Relaxed structures from a DFT study of interstitial H near the interface of Al2SiO5 on GaN(0001)

They can include metastable forms and reference structures, such as a clean host or a free molecule. Learned potentials proposed many of the starting structures, and made any amorphous part.

A periodic cell (Al30Ga75H5N75O76Si15, charge -1), relaxed in r2SCAN:
276
Lattice="11.4785 0 0 -0.4415 11.47 0 0.5053 -0.5656 23.5528" pbc="T T T"
N 3.612 0.903 0.026
N 2.707 3.914 0.05
N 5.002 6.27 0.008
N 7.24 8.582 0.049
N 1.008 10.115 0.032
N 0.486 1.642 0.051
N 8.104 5.542 0.122
N 10.289 7.836 0.067
N 9.391 10.854 0.071
Ga 5.405 1.499 0.439
Ga 8.475 0.705 0.496
Ga 4.49 4.507 0.52
Ga 3.651 7.508 0.52
Ga 7.597 3.73 0.563
Ga 1.443 5.254 0.591
Ga 9.894 5.998 0.622
Ga 6.709 6.807 0.635
Ga 0.597 8.31 0.647
Ga 5.857 9.81 0.556
Ga 2.832 10.54 0.57
Ga 2.261 2.175 0.658
Ga 10.727 2.988 0.658
Ga 8.94 9.065 0.711
Ga -0.316 11.363 0.698
N 5.414 1.444 2.443
N 8.483 0.674 2.481
N 7.607 3.726 2.527
N 4.52 4.479 2.531
N 3.626 7.548 2.532
N 5.856 9.871 2.527
N 2.769 10.605 2.546
N 2.302 2.174 2.604
N 10.706 2.964 2.606
N 1.443 5.276 2.566
N 9.841 6.029 2.588
N 6.736 6.801 2.602
N 0.572 8.32 2.588
N 8.955 9.088 2.636
N -0.336 11.363 2.627
Ga 5.836 3.219 3.15
Ga 6.721 0.181 3.152
Ga 3.659 0.915 3.168
Ga 0.546 1.683 3.242
Ga 8.924 2.454 3.169
Ga 2.764 3.979 3.172
Ga 11.163 4.756 3.208
Ga 8.058 5.517 3.181
Ga 4.953 6.268 3.151
Ga 1.894 7.043 3.216
Ga 10.284 7.808 3.228
Ga 7.165 8.584 3.203
Ga 4.087 9.325 3.164
Ga 1.016 10.102 3.223
Ga 9.363 10.884 3.216
N 6.726 0.176 5.124
N 3.643 0.921 5.142
N 8.932 2.454 5.132
N 5.841 3.22 5.118
N 2.751 3.977 5.145
N 8.056 5.515 5.146
N 4.952 6.279 5.125
N 4.079 9.342 5.138
N 0.547 1.682 5.196
N 11.154 4.75 5.162
N 1.875 7.052 5.173
N 10.275 7.823 5.182
N 7.164 8.588 5.161
N 0.997 10.112 5.18
N 9.372 10.882 5.169
Ga 11.581 -0.101 5.825
Ga 8.489 0.681 5.787
Ga 5.399 1.447 5.77
Ga 2.322 2.198 5.798
Ga 10.696 2.967 5.781
Ga 7.604 3.727 5.76
Ga 4.516 4.5 5.76
Ga 1.443 5.261 5.785
Ga 9.827 6.028 5.771
Ga 6.713 6.791 5.758
Ga 3.651 7.557 5.783
Ga 0.565 8.333 5.819
Ga 8.931 9.093 5.793
Ga 5.835 9.861 5.781
Ga 2.764 10.611 5.808
N 8.499 0.681 7.742
N 5.384 1.456 7.724
N 10.699 2.969 7.738
N 7.603 3.726 7.72
N 4.506 4.505 7.719
N 1.44 5.269 7.739
N 9.834 6.033 7.72
N 6.706 6.793 7.716
N 3.648 7.559 7.736
N 5.828 9.867 7.741
N 11.567 -0.104 7.796
N 2.309 2.196 7.777
N 0.571 8.353 7.779
N 8.932 9.091 7.751
N 2.749 10.61 7.781
Ga 6.719 0.193 8.346
Ga 8.052 5.529 8.302
Ga 3.644 0.916 8.407
Ga 0.526 1.689 8.39
Ga 8.937 2.467 8.374
Ga 5.823 3.242 8.357
Ga 2.756 3.998 8.385
Ga 11.156 4.754 8.351
Ga 4.946 6.276 8.393
Ga 1.893 7.053 8.383
Ga 10.276 7.821 8.36
Ga 7.155 8.576 8.358
Ga 4.072 9.323 8.421
Ga 9.348 10.864 8.429
Ga 0.992 10.133 8.471
N 8.069 5.546 10.232
N 6.711 0.228 10.272
N 8.945 2.486 10.34
N 5.811 3.262 10.307
N 11.167 4.753 10.305
N 1.895 7.054 10.319
N 10.303 7.814 10.3
N 7.14 8.569 10.301
N 3.637 0.911 10.382
N 0.501 1.687 10.36
N 2.741 4.001 10.357
N 4.934 6.257 10.356
N 4.07 9.298 10.377
N 9.301 10.858 10.413
N 0.975 10.169 10.494
Ga 9.828 6.038 10.845
Ga 5.401 1.465 10.942
Ga 2.286 2.202 10.885
Ga 7.594 3.791 10.851
Ga 6.713 6.778 10.887
Ga 0.578 8.319 10.946
Ga 5.842 9.884 10.901
Ga 8.434 0.715 10.987
Ga 10.698 3.003 10.973
Ga 4.499 4.505 11.044
Ga 1.434 5.299 10.953
Ga 8.905 9.017 11.012
Ga 11.477 -0.067 11.061
Ga 3.637 7.523 11.111
Ga 2.814 10.588 11.118
H 9.008 8.657 12.492
O 6.011 10.361 12.609
O 2.225 2.101 12.748
O 7.556 3.843 12.699
O 9.787 5.68 12.692
O 6.828 6.42 12.677
O 5.445 1.825 12.8
O 0.941 8.175 12.759
O 11.061 0.383 12.915
O 8.333 1.108 12.86
O 11.097 3.161 12.878
O 4.157 4.168 12.916
O 1.188 5.457 12.851
O 3.558 7.089 12.891
O 3.308 10.428 12.883
Al 7.093 2.285 13.435
Al 0.607 1.779 13.512
Al 11.14 4.838 13.472
Al 8.183 5.447 13.496
Al 3.858 2.249 13.61
Al 2.143 6.665 13.793
Al 9.485 0.215 13.935
O 8.128 10.114 14.023
Si 6.44 10.095 14.104
Si 0.537 8.827 14.187
Al 6.346 7.055 14.29
Si 4.269 4.771 14.45
O 1.32 10.216 14.419
Si 2.864 10.797 14.376
O 10.48 8.908 14.478
O 3.448 0.896 14.633
O 8.122 7.057 14.609
O 5.927 8.663 14.622
O 5.556 5.604 14.845
O 8.733 4.49 14.863
Al 8.824 8.655 14.865
O 7.03 2.456 15.105
O 4.065 3.264 15.143
O 2.944 5.529 15.092
O 1.139 7.548 15.085
O 6.453 -0.268 15.169
O 0.763 1.691 15.183
O 11.2 5.237 15.239
O 9.669 0.788 15.522
O 3.533 10.274 15.838
Si 9.765 4.753 16
Al 0.084 6.745 16.445
O 8.607 9.271 16.427
Al 1.005 0.774 16.565
Si 6.6 2.429 16.607
Al 5.594 -0.356 16.667
O 5.226 1.519 16.839
Al 3.539 2.406 16.756
O 10.111 3.353 16.785
O 1.779 3.501 16.899
O 9.703 6.122 16.907
O 0.731 10.532 16.853
Al 2.78 5.051 16.97
Al 9.437 1.429 17.08
O 2.634 0.953 17.289
O 6.543 3.853 17.316
O 1.464 6.183 17.413
O 11.134 8.129 17.421
Al 2.63 10.626 17.388
O 7.674 1.556 17.535
Al 0.24 3.225 17.649
O 3.892 6.578 17.665
O 6.722 6.812 17.657
O 3.948 3.857 17.803
O 6.517 10.147 17.788
O 11.308 1.384 17.875
Si 8.134 9.72 17.852
Si 0.371 9.404 17.982
Al 8.432 6.741 18.201
O 2.011 9.044 18.195
O 4.184 10.798 18.215
O 9.343 -0.266 18.263
Si 5.343 6.879 18.474
Al 2.428 7.316 18.454
Al 5.48 4.036 18.678
O 8.437 8.444 18.815
O 11.311 4.139 19.053
O 9.178 2.558 19.218
O 8.849 5.316 19.203
O 4.943 8.275 19.22
Al 5.399 10.02 19.212
O 11.224 10.196 19.202
Al 10.738 0.159 19.265
Al 7.554 1.755 19.436
O 5.43 5.593 19.507
Si 9.77 4.079 19.585
O 6.133 2.784 19.773
O 7.125 0.122 20.04
O 2.061 6.94 20.049
O 10.668 0.889 20.913
O 5.366 9.975 21.054
H 3.651 1.686 21.227
O 10.137 3.783 21.209
O 1.7 -0.414 21.287
O 7.799 2.134 21.298
O 1.292 2.612 21.293
O 2.284 4.697 21.319
O 9.379 7.278 21.303
O 8.03 9.776 21.341
O 6.304 7.43 21.356
O 0.239 8.614 21.447
O 2.946 9.034 21.356
Si 6.434 3.219 21.508
O 4.843 3.907 21.496
O 7.127 4.681 21.469
Al 5.625 5.711 21.499
O 0.255 5.999 21.469
Si 2.425 6.31 21.486
O 4.042 6.647 21.505
Al 4.627 8.376 21.532
Si 6.77 10.75 21.471
Al 9.52 2.146 21.617
Al 0.466 4.211 21.579
Al 0.878 1.007 21.733
Al 3.173 3.174 21.678
Al 7.888 8.056 21.689
Si 1.525 9.564 21.802
Si 10.863 7.292 21.855
H 4.016 0.394 22.558
H 8.499 4.988 22.65
H 9.898 10.209 22.605
N 7.2 -0.353 23.236
N 6.343 2.71 23.343
N 2.32 6.498 23.374
N 9.494 1.921 23.48
N 11.688 4.158 23.53
N 4.64 8.719 23.495

A periodic cell (Al30Ga75H5N75O76Si15, charge +1), relaxed in r2SCAN:
276
Lattice="11.4785 0 0 -0.4415 11.47 0 0.5053 -0.5656 23.5528" pbc="T T T"
N 3.575 0.924 0.038
N 7.224 8.61 0.036
N 0.984 10.143 0.036
N 0.455 1.668 0.054
N 2.684 3.968 0.079
N 8.058 5.557 0.066
N 10.269 7.851 0.052
N 9.37 10.877 0.075
Ga 8.453 0.731 0.507
Ga 5.369 1.496 0.51
Ga 10.674 3.008 0.649
Ga 7.557 3.739 0.55
Ga 4.495 4.523 0.581
Ga 1.405 5.298 0.633
Ga 9.862 6.01 0.61
Ga 6.683 6.829 0.625
Ga 3.624 7.526 0.559
Ga 5.841 9.833 0.582
Ga 2.799 10.562 0.613
Ga 2.231 2.197 0.693
Ga 0.573 8.335 0.655
Ga 8.925 9.085 0.722
Ga -0.343 11.385 0.721
N 8.465 0.69 2.482
N 5.39 1.447 2.481
N 7.589 3.742 2.511
N 4.503 4.499 2.547
N 3.609 7.559 2.541
N 5.841 9.881 2.537
N 2.284 2.194 2.614
N 10.682 2.981 2.591
N 1.42 5.296 2.58
N 9.818 6.04 2.564
N 6.715 6.811 2.578
N 0.555 8.334 2.586
N 8.94 9.1 2.636
N 2.749 10.618 2.564
N -0.351 11.38 2.635
Ga 6.71 0.189 3.175
Ga 3.636 0.927 3.202
Ga 8.903 2.47 3.176
Ga 5.826 3.231 3.166
Ga 2.744 3.999 3.198
Ga 11.135 4.768 3.216
Ga 8.04 5.527 3.181
Ga 4.941 6.287 3.178
Ga 1.875 7.062 3.238
Ga 10.268 7.816 3.232
Ga 7.152 8.592 3.211
Ga 4.073 9.339 3.185
Ga 0.994 10.115 3.243
Ga 9.345 10.898 3.227
Ga 0.521 1.702 3.254
N 6.719 0.181 5.134
N 8.922 2.463 5.131
N 5.832 3.231 5.122
N 8.047 5.523 5.138
N 4.945 6.288 5.133
N 4.07 9.349 5.146
N 3.629 0.931 5.157
N 0.536 1.694 5.198
N 2.741 3.989 5.155
N 11.142 4.758 5.161
N 1.866 7.061 5.182
N 10.268 7.827 5.177
N 7.157 8.591 5.16
N 0.985 10.119 5.188
N 9.365 10.889 5.171
Ga 11.572 -0.091 5.835
Ga 8.484 0.689 5.793
Ga 5.39 1.455 5.777
Ga 2.309 2.209 5.814
Ga 10.686 2.977 5.79
Ga 7.597 3.736 5.767
Ga 4.508 4.509 5.774
Ga 1.43 5.27 5.799
Ga 9.816 6.035 5.779
Ga 6.708 6.796 5.767
Ga 3.642 7.565 5.798
Ga 0.555 8.34 5.832
Ga 8.927 9.098 5.795
Ga 5.829 9.864 5.79
Ga 2.753 10.618 5.82
N 8.503 0.684 7.743
N 5.383 1.461 7.724
N 10.7 2.974 7.741
N 7.604 3.73 7.721
N 4.504 4.509 7.728
N 1.438 5.272 7.749
N 9.833 6.036 7.723
N 6.706 6.79 7.717
N 3.646 7.558 7.744
N 8.938 9.09 7.748
N 5.828 9.864 7.745
N 11.57 -0.099 7.803
N 2.307 2.201 7.785
N 0.572 8.355 7.786
N 2.749 10.613 7.785
Ga 6.72 0.197 8.332
Ga 8.054 5.53 8.31
Ga 7.163 8.571 8.349
Ga 3.643 0.919 8.408
Ga 0.526 1.694 8.397
Ga 8.939 2.47 8.373
Ga 5.824 3.246 8.359
Ga 2.755 4.001 8.394
Ga 11.154 4.756 8.36
Ga 4.947 6.278 8.401
Ga 1.892 7.055 8.396
Ga 10.279 7.82 8.367
Ga 4.067 9.323 8.421
Ga 9.352 10.862 8.429
Ga 0.996 10.135 8.477
N 8.078 5.543 10.24
N 6.718 0.226 10.255
N 8.954 2.484 10.336
N 5.819 3.261 10.308
N 11.172 4.749 10.315
N 1.903 7.051 10.334
N 10.318 7.807 10.307
N 7.159 8.554 10.287
N 3.646 0.908 10.382
N 0.512 1.688 10.368
N 2.747 3.998 10.369
N 4.943 6.256 10.364
N 4.069 9.292 10.379
N 9.315 10.847 10.417
N 0.994 10.167 10.501
Ga 7.603 3.788 10.848
Ga 5.855 9.871 10.838
Ga 5.411 1.461 10.927
Ga 2.298 2.197 10.889
Ga 9.836 6.035 10.854
Ga 6.722 6.774 10.891
Ga 11.495 -0.071 11.048
Ga 8.443 0.707 10.958
Ga 10.704 2.999 10.976
Ga 4.508 4.503 11.041
Ga 1.438 5.295 10.955
Ga 0.589 8.32 10.953
Ga 8.915 9.005 11.011
Ga 3.647 7.517 11.119
Ga 2.833 10.591 11.122
H 9.032 8.602 12.486
O 6.046 10.293 12.548
O 7.57 3.831 12.7
O 9.794 5.663 12.707
O 6.843 6.421 12.687
O 8.357 1.093 12.832
O 5.462 1.805 12.793
O 2.264 2.066 12.762
O 0.973 8.209 12.773
O 11.114 0.365 12.913
O 11.117 3.15 12.893
O 4.178 4.163 12.922
O 1.191 5.459 12.863
O 3.575 7.088 12.908
O 3.353 10.493 12.907
Al 7.113 2.26 13.407
Al 0.637 1.774 13.511
Al 11.149 4.829 13.48
Al 8.186 5.429 13.495
Al 3.891 2.244 13.602
Al 2.158 6.651 13.794
Al 9.528 0.203 13.873
Si 6.5 10.078 14.028
O 8.181 10.104 13.967
Si 0.588 8.826 14.214
Al 6.373 7.068 14.294
Si 4.293 4.779 14.447
Si 2.941 10.816 14.408
O 10.536 8.956 14.528
O 1.449 10.157 14.536
O 8.155 7.06 14.614
O 5.973 8.686 14.639
O 3.514 0.912 14.713
Al 8.866 8.656 14.825
O 8.697 4.49 14.898
O 5.56 5.631 14.859
O 6.511 -0.215 15.021
O 7.06 2.427 15.081
O 4.112 3.26 15.14
O 2.948 5.502 15.101
O 1.151 7.518 15.095
O 0.824 1.696 15.184
O 11.169 5.239 15.262
O 9.723 0.782 15.459
Si 9.734 4.768 16.021
O 3.655 10.33 15.95
Al 0.077 6.745 16.435
O 8.568 9.291 16.38
Al 5.703 -0.317 16.51
Al 1.04 0.844 16.602
Si 6.658 2.467 16.581
Al 3.59 2.407 16.706
O 10.087 3.372 16.842
O 5.307 1.486 16.868
O 0.745 10.593 16.896
Al 9.487 1.449 16.983
O 1.755 3.495 16.95
Al 2.767 5.044 16.957
O 9.682 6.121 16.957
O 6.572 3.909 17.232
O 2.689 0.976 17.342
O 1.435 6.162 17.425
O 11.138 8.149 17.405
Al 2.594 10.636 17.384
O 7.766 1.628 17.511
Al 11.697 3.269 17.706
O 3.98 3.864 17.749
O 3.859 6.598 17.665
O 6.69 6.771 17.66
O 6.43 10.227 17.685
Si 8.09 9.756 17.787
O 11.286 1.408 17.886
Si 0.361 9.423 17.982
O 9.312 -0.26 18.235
Al 8.392 6.753 18.204
O 2.016 9.06 18.177
Al 2.388 7.312 18.442
Si 5.307 6.904 18.458
O 4.084 10.948 18.503
Al 5.526 4.082 18.607
H 4.45 0.386 18.834
O 8.323 8.492 18.782
O 11.282 4.137 19.146
O 4.971 8.351 19.132
O 11.2 10.2 19.206
Al 10.702 0.156 19.254
O 8.788 5.337 19.267
Al 5.51 10.042 19.261
Al 7.527 1.728 19.38
O 9.133 2.569 19.428
O 5.367 5.614 19.518
O 6.14 2.766 19.61
Si 9.727 4.115 19.658
O 7.058 0.054 19.947
O 2.054 6.98 20.052
O 10.651 0.911 20.898
O 5.361 9.995 21.097
O 1.726 -0.363 21.281
O 7.638 1.953 21.32
O 1.39 2.572 21.295
O 10.095 3.826 21.282
O 2.325 4.726 21.293
O 9.382 7.324 21.274
O 6.335 7.51 21.323
O 8.04 9.865 21.336
O 4.572 2.543 21.406
O 0.233 8.652 21.441
O 2.93 9.077 21.357
Al 9.414 2.152 21.544
Si 6.198 2.903 21.524
O 6.629 4.452 21.458
Al 5.649 5.885 21.492
O 0.275 6.029 21.462
Si 2.403 6.354 21.493
O 4.036 6.7 21.488
Si 6.753 10.803 21.503
Al 0.443 4.237 21.574
Al 4.582 8.448 21.613
Al 7.917 8.143 21.695
Al 0.807 0.994 21.755
Al 3.028 3.197 21.792
Si 1.511 9.605 21.816
Si 10.864 7.324 21.85
H 4.029 0.361 22.571
H 8.533 5.006 22.598
H 9.88 10.235 22.609
N 7.167 -0.338 23.261
N 9.45 1.939 23.428
N 6.297 2.689 23.407
N 2.304 6.525 23.365
N 11.679 4.173 23.508
N 5.463 5.722 23.516
N 4.615 8.739 23.527

A periodic cell (Al30Ga75H5N75O76Si15, net moment 1 μB), relaxed in r2SCAN:
276
Lattice="11.4785 0 0 -0.4415 11.47 0 0.5053 -0.5656 23.5528" pbc="T T T"
N 3.593 0.922 0.032
N 7.241 8.604 0.043
N 1 10.133 0.041
N 0.471 1.657 0.069
N 2.698 3.959 0.078
N 8.081 5.553 0.08
N 10.287 7.846 0.066
N 9.386 10.87 0.079
Ga 8.463 0.724 0.5
Ga 5.39 1.494 0.498
Ga 3.642 7.532 0.538
Ga 7.58 3.734 0.556
Ga 4.509 4.513 0.58
Ga 1.424 5.291 0.632
Ga 9.88 6.006 0.618
Ga 6.699 6.824 0.625
Ga 5.852 9.831 0.563
Ga 2.823 10.552 0.592
Ga 2.248 2.191 0.689
Ga 10.692 3.002 0.654
Ga 0.591 8.328 0.658
Ga 8.939 9.079 0.724
Ga -0.326 11.373 0.723
N 8.476 0.685 2.482
N 5.402 1.443 2.48
N 7.604 3.739 2.521
N 3.621 7.558 2.534
N 5.852 9.878 2.529
N 2.298 2.189 2.615
N 10.695 2.977 2.599
N 4.514 4.495 2.552
N 1.433 5.291 2.583
N 9.831 6.037 2.574
N 6.728 6.807 2.582
N 0.568 8.329 2.591
N 8.952 9.097 2.64
N 2.763 10.615 2.555
N -0.34 11.374 2.64
Ga 6.72 0.184 3.17
Ga 3.65 0.921 3.197
Ga 8.915 2.465 3.178
Ga 5.838 3.227 3.163
Ga 2.756 3.994 3.197
Ga 11.148 4.765 3.218
Ga 8.051 5.524 3.185
Ga 4.951 6.285 3.172
Ga 1.89 7.058 3.235
Ga 10.28 7.814 3.234
Ga 7.16 8.59 3.206
Ga 4.085 9.337 3.178
Ga 1.01 10.111 3.239
Ga 9.355 10.894 3.228
Ga 0.534 1.697 3.252
N 6.726 0.18 5.133
N 8.929 2.46 5.135
N 5.839 3.228 5.124
N 8.053 5.522 5.143
N 4.952 6.287 5.132
N 4.077 9.348 5.143
N 3.637 0.927 5.157
N 0.544 1.691 5.199
N 2.748 3.985 5.156
N 11.149 4.757 5.164
N 1.874 7.059 5.181
N 10.274 7.827 5.181
N 7.162 8.591 5.159
N 0.994 10.117 5.187
N 9.37 10.887 5.174
Ga 11.579 -0.094 5.833
Ga 8.488 0.687 5.796
Ga 5.397 1.452 5.779
Ga 2.317 2.205 5.813
Ga 10.693 2.974 5.79
Ga 7.603 3.734 5.768
Ga 4.516 4.507 5.772
Ga 1.438 5.268 5.798
Ga 9.823 6.034 5.78
Ga 6.713 6.797 5.769
Ga 3.649 7.564 5.797
Ga 0.562 8.338 5.83
Ga 8.93 9.096 5.798
Ga 5.835 9.864 5.789
Ga 2.762 10.615 5.821
N 8.502 0.684 7.746
N 5.386 1.459 7.727
N 10.701 2.974 7.741
N 7.605 3.73 7.722
N 4.507 4.509 7.726
N 1.44 5.272 7.746
N 9.835 6.035 7.723
N 6.708 6.795 7.721
N 3.649 7.56 7.744
N 5.83 9.866 7.744
N 11.571 -0.1 7.799
N 2.31 2.2 7.784
N 0.573 8.354 7.784
N 8.935 9.09 7.752
N 2.752 10.611 7.787
Ga 6.72 0.193 8.346
Ga 8.055 5.531 8.31
Ga 3.645 0.918 8.412
Ga 0.527 1.693 8.396
Ga 8.94 2.471 8.376
Ga 5.825 3.245 8.363
Ga 2.757 4.002 8.394
Ga 11.156 4.757 8.361
Ga 4.948 6.278 8.402
Ga 1.894 7.054 8.394
Ga 10.278 7.821 8.368
Ga 7.158 8.577 8.364
Ga 4.075 9.324 8.428
Ga 9.353 10.864 8.429
Ga 0.995 10.134 8.476
N 8.076 5.546 10.238
N 6.715 0.224 10.269
N 8.95 2.487 10.338
N 5.816 3.262 10.31
N 11.171 4.752 10.313
N 1.901 7.051 10.329
N 10.31 7.81 10.306
N 7.147 8.566 10.305
N 3.642 0.91 10.385
N 0.505 1.688 10.362
N 2.744 4.002 10.364
N 4.941 6.256 10.361
N 4.075 9.294 10.381
N 9.312 10.853 10.411
N 0.983 10.166 10.493
Ga 5.407 1.463 10.938
Ga 2.29 2.201 10.887
Ga 7.6 3.791 10.853
Ga 9.834 6.037 10.857
Ga 6.72 6.776 10.892
Ga 5.848 9.881 10.9
Ga 8.442 0.71 10.966
Ga 10.701 3.003 10.98
Ga 4.504 4.505 11.047
Ga 1.437 5.296 10.964
Ga 0.585 8.317 10.951
Ga 8.912 9.014 11.012
Ga 11.489 -0.068 11.053
Ga 3.644 7.52 11.118
Ga 2.82 10.585 11.118
H 9.02 8.649 12.491
O 6.013 10.352 12.608
O 2.235 2.091 12.749
O 7.572 3.831 12.702
O 9.794 5.676 12.705
O 6.839 6.406 12.679
O 8.351 1.085 12.837
O 5.458 1.815 12.797
O 0.96 8.175 12.764
O 11.09 0.37 12.909
O 11.1 3.156 12.887
O 4.163 4.162 12.916
O 1.188 5.451 12.867
O 3.572 7.075 12.897
O 3.308 10.412 12.884
Al 7.113 2.261 13.411
Al 0.617 1.778 13.515
Al 11.14 4.831 13.492
Al 8.19 5.43 13.507
Al 3.868 2.237 13.602
Al 2.152 6.66 13.794
Al 9.507 0.182 13.889
O 8.139 10.093 14.017
Si 6.451 10.081 14.098
Si 0.55 8.822 14.191
Al 6.349 7.044 14.284
Si 4.278 4.763 14.449
O 1.331 10.21 14.441
Si 2.875 10.787 14.376
O 10.492 8.888 14.483
O 3.468 0.885 14.634
O 8.126 7.035 14.62
O 5.939 8.652 14.625
O 8.755 4.476 14.878
O 5.562 5.597 14.85
Al 8.833 8.633 14.854
O 7.109 2.404 15.082
O 4.085 3.249 15.134
O 2.951 5.516 15.102
O 1.155 7.543 15.091
O 6.474 -0.277 15.161
O 0.788 1.734 15.19
O 11.196 5.244 15.27
O 9.734 0.749 15.472
O 3.553 10.27 15.841
Si 9.763 4.752 16.032
Al 0.096 6.754 16.441
O 8.622 9.231 16.427
Al 5.61 -0.367 16.65
Al 1.054 0.815 16.565
Si 6.673 2.442 16.577
O 5.302 1.529 16.842
Al 3.619 2.412 16.752
O 10.109 3.362 16.852
O 0.753 10.571 16.875
Al 9.492 1.373 17.014
O 1.786 3.513 16.973
Al 2.786 5.058 16.966
O 9.695 6.11 16.959
O 6.623 3.895 17.226
O 2.686 0.973 17.281
O 1.463 6.184 17.424
O 11.153 8.145 17.415
Al 2.654 10.634 17.387
O 7.772 1.603 17.525
Al 0.244 3.241 17.7
O 4.024 3.905 17.735
O 3.891 6.621 17.694
O 6.709 6.787 17.732
Si 8.142 9.704 17.838
O 6.529 10.136 17.761
O 11.313 1.389 17.883
Si 0.386 9.423 17.979
O 9.365 -0.278 18.238
Al 8.431 6.738 18.23
O 2.022 9.058 18.197
O 4.206 10.812 18.214
Si 5.32 6.905 18.525
Al 2.41 7.329 18.453
Al 5.572 4.089 18.595
O 8.438 8.447 18.831
O 11.315 4.106 19.151
Al 5.439 10.07 19.219
O 11.242 10.197 19.217
Al 10.748 0.152 19.256
O 8.823 5.31 19.273
O 4.965 8.31 19.281
Al 7.54 1.728 19.384
O 9.166 2.541 19.435
H 3.203 2.111 19.562
O 6.198 2.818 19.643
O 5.384 5.589 19.552
Si 9.761 4.088 19.656
O 7.091 0.081 19.966
O 2.067 6.96 20.057
O 10.678 0.896 20.909
O 5.352 10.024 21.084
O 1.745 -0.372 21.304
O 7.674 1.974 21.343
O 1.391 2.569 21.334
O 10.121 3.811 21.287
O 2.331 4.718 21.304
O 9.392 7.299 21.3
O 6.358 7.494 21.345
O 8.045 9.854 21.342
O 4.627 2.601 21.445
O 2.933 9.046 21.359
Al 9.441 2.14 21.544
Si 6.256 2.933 21.522
O 6.707 4.478 21.5
Al 5.675 5.872 21.506
O 0.282 6.018 21.473
Si 2.425 6.346 21.496
O 4.056 6.676 21.503
Al 4.611 8.434 21.525
O 0.237 8.644 21.453
Si 6.758 10.801 21.479
Al 0.458 4.23 21.583
Al 7.935 8.136 21.693
Al 0.823 0.982 21.768
Al 3.049 3.19 21.776
Si 1.524 9.59 21.817
Si 10.877 7.312 21.861
H 4.05 0.357 22.564
H 8.549 4.999 22.612
H 9.896 10.225 22.612
N 7.183 -0.343 23.254
N 9.473 1.932 23.437
N 6.326 2.692 23.424
N 2.319 6.517 23.37
N 11.693 4.169 23.522
N 5.479 5.713 23.529
N 4.634 8.735 23.494
